Calculated properties

[r2SCAN+rVV10 with HSE06 band edges] rhombohedral LaCuO2 (01-12) on tetragonal BaZrN2 (001): E_v(LaCuO2) - E_v(BaZrN2) = -1.71 eV, E_c(LaCuO2) - E_c(BaZrN2) = 0.124 eV
[r2SCAN+rVV10 with HSE06 band edges] F-43m LiAlSi(110) on Pm-3m CsBr(110): E_v(LiAlSi) - E_v(CsBr) = 3.46 eV, E_c(LiAlSi) - E_c(CsBr) = -1.64 eV
[r2SCAN+rVV10 with HSE06 band edges] trigonal Ge2Sb2Te5 (0001) on cubic Si (111), fit 3: E_v(Ge2Sb2Te5) - E_v(Si) = 0.357 eV, E_c(Ge2Sb2Te5) - E_c(Si) = -0.426 eV
[r2SCAN+rVV10 with HSE06 band edges] monoclinic LaNbO4 (110) on trigonal SrZn2P2 (10-11), fit 2: E_v(LaNbO4) - E_v(SrZn2P2) = -3.75 eV, E_c(LaNbO4) - E_c(SrZn2P2) = 0.0627 eV
[r2SCAN+rVV10 with HSE06 band edges] orthorhombic Bi2TeO6 (010) on cubic MgSe (100): E_v(Bi2TeO6) - E_v(MgSe) = -1.46 eV, E_c(Bi2TeO6) - E_c(MgSe) = -1.03 eV
[r2SCAN+rVV10 with HSE06 band edges] TiO2 (100) (P4_2/mnm) on orthorhombic MgTe2O5 (010), fit 2: E_v(TiO2) - E_v(MgTe2O5) = -1.45 eV, E_c(TiO2) - E_c(MgTe2O5) = -1.35 eV
[r2SCAN+rVV10 with HSE06 band edges] monoclinic YNbO4 (22-1) on rhombohedral Sb2Te3 (0001), fit 2: E_v(YNbO4) - E_v(Sb2Te3) = -3.16 eV, E_c(YNbO4) - E_c(Sb2Te3) = 1.81 eV
[r2SCAN+rVV10 with HSE06 band edges] R-3m Sr2NBr(0001) on P-1 Fe3Al2Si3(001): E_v(Sr2NBr) - E_v(Fe3Al2Si3) = -0.998 eV, E_c(Sr2NBr) - E_c(Fe3Al2Si3) = 0.876 eV
[r2SCAN+rVV10 with HSE06 band edges] rhombohedral SmSI (0001) on cubic Si (111) (remark: 4f levels left out): E_v(SmSI) - E_v(Si) = -1.55 eV, E_c(SmSI) - E_c(Si) = 0.511 eV
[r2SCAN+rVV10 with HSE06 band edges] rhombohedral BaSiF6 (11-20) on rhombohedral RbLuSe2 (10-14): E_v(BaSiF6) - E_v(RbLuSe2) = -5.57 eV, E_c(BaSiF6) - E_c(RbLuSe2) = 2.09 eV
[r2SCAN+rVV10 with HSE06 band edges] P63/mmc ScAl3C3(0001) on P63mc GaN(0001)A, fit 2: E_v(ScAl3C3) - E_v(GaN) = 2.77 eV, E_c(ScAl3C3) - E_c(GaN) = 0.296 eV
[r2SCAN+rVV10 with HSE06 band edges] orthorhombic ScAlN2 (010) [wurtzite (10-10)] on orthorhombic GeAsSe (001): E_v(ScAlN2) - E_v(GeAsSe) = -0.377 eV, E_c(ScAlN2) - E_c(GeAsSe) = 1.56 eV
[r2SCAN+rVV10 with HSE06 band edges] tetragonal Cu2ZnGeSe4 (001) on cubic Si (110), fit 2: E_v(Cu2ZnGeSe4) - E_v(Si) = -0.0454 eV, E_c(Cu2ZnGeSe4) - E_c(Si) = -0.366 eV
[r2SCAN+rVV10 with HSE06 band edges] rhombohedral NaN3 (01-12) on rhombohedral B6O (01-12): E_v(NaN3) - E_v(B6O) = -1.81 eV, E_c(NaN3) - E_c(B6O) = 0.624 eV
[r2SCAN+rVV10 with HSE06 band edges] orthorhombic Rb2ZnCl4 (001) on tetragonal CuGaSe2 (110): E_v(Rb2ZnCl4) - E_v(CuGaSe2) = -3.36 eV, E_c(Rb2ZnCl4) - E_c(CuGaSe2) = 1.24 eV
[r2SCAN+rVV10 with HSE06 band edges] rhombohedral BaTiO3 (11-20) on tetragonal HgCdTe2 (100) [zincblende (110)]: E_v(BaTiO3) - E_v(HgCdTe2) = -2.78 eV, E_c(BaTiO3) - E_c(HgCdTe2) = 0.454 eV
[r2SCAN+rVV10 with HSE06 band edges] tetragonal HgCdTe2 (100) [zincblende (110)] on cubic InP (110): E_v(HgCdTe2) - E_v(InP) = 0.435 eV, E_c(HgCdTe2) - E_c(InP) = -0.515 eV
[r2SCAN+rVV10 with HSE06 band edges] orthorhombic LaRhO3 (110) on orthorhombic Si2N2O (100): E_v(LaRhO3) - E_v(Si2N2O) = 0.869 eV, E_c(LaRhO3) - E_c(Si2N2O) = -3.64 eV
[r2SCAN+rVV10 with HSE06 band edges] tetragonal Ba4As2O (001) on cubic ZnS (110): E_v(Ba4As2O) - E_v(ZnS) = 1.40 eV, E_c(Ba4As2O) - E_c(ZnS) = -0.876 eV
[r2SCAN+rVV10 with HSE06 band edges] orthorhombic CsO (011) on cubic LiCl (100): E_v(CsO) - E_v(LiCl) = 5.54 eV, E_c(CsO) - E_c(LiCl) = 0.874 eV
[r2SCAN+rVV10 with HSE06 band edges] cubic GaP (110) on cubic RuSi (110): E_v(GaP) - E_v(RuSi) = -0.981 eV, E_c(GaP) - E_c(RuSi) = 0.536 eV
[r2SCAN+rVV10 with HSE06 band edges] cubic InSb (110) on cubic CdS (110): E_v(InSb) - E_v(CdS) = 1.55 eV, E_c(InSb) - E_c(CdS) = -0.474 eV
[r2SCAN+rVV10 with HSE06 band edges] P-43m Cu3TaS4(100) on Fd-3m Si(100): E_v(Cu3TaS4) - E_v(Si) = -1.21 eV, E_c(Cu3TaS4) - E_c(Si) = 0.523 eV
[r2SCAN+rVV10 with HSE06 band edges] P4/nmm CaHCl(001) on Pm-3m BaSnO3(100): E_v(CaHCl) - E_v(BaSnO3) = -0.585 eV, E_c(CaHCl) - E_c(BaSnO3) = 1.75 eV
[r2SCAN+rVV10 with HSE06 band edges] hexagonal CdBr2 (0001) [4H polytype] on rhombohedral Al2O3 (0001): E_v(CdBr2) - E_v(Al2O3) = -0.792 eV, E_c(CdBr2) - E_c(Al2O3) = -5.10 eV
[r2SCAN+rVV10 with HSE06 band edges] orthorhombic AlTaO4 (010) on rhombohedral Sb2Te3 (0001): E_v(AlTaO4) - E_v(Sb2Te3) = -2.59 eV, E_c(AlTaO4) - E_c(Sb2Te3) = 2.19 eV
[r2SCAN+rVV10 with HSE06 band edges] tetragonal BaMoO4 (001) on hexagonal WSe2 (0001): E_v(BaMoO4) - E_v(WSe2) = -2.93 eV, E_c(BaMoO4) - E_c(WSe2) = 1.18 eV
[r2SCAN+rVV10 with HSE06 band edges] trigonal Sm2O2S (0001) on rhombohedral RbLaO2 (0001), fit 3 (remark: 4f levels left out): E_v(Sm2O2S) - E_v(RbLaO2) = -3.21 eV, E_c(Sm2O2S) - E_c(RbLaO2) = -4.03 eV
[r2SCAN+rVV10 with HSE06 band edges] Pc Ag2ZnSiO4(010) on Pnma BaI2(101): E_v(Ag2ZnSiO4) - E_v(BaI2) = -0.742 eV, E_c(Ag2ZnSiO4) - E_c(BaI2) = -2.46 eV
[r2SCAN+rVV10 with HSE06 band edges] Fm-3m PbSe(110) on Pnma LaYO3(001): E_v(PbSe) - E_v(LaYO3) = 1.90 eV, E_c(PbSe) - E_c(LaYO3) = -4.14 eV
[r2SCAN+rVV10 with HSE06 band edges] orthorhombic Sb2Se3 (101) on cubic Mg3P2 (110): E_v(Sb2Se3) - E_v(Mg3P2) = 0.222 eV, E_c(Sb2Se3) - E_c(Mg3P2) = -0.668 eV
[r2SCAN+rVV10 with HSE06 band edges] orthorhombic Ta3N5 (110) on hexagonal ZnO (11-20): E_v(Ta3N5) - E_v(ZnO) = 1.18 eV, E_c(Ta3N5) - E_c(ZnO) = 0.889 eV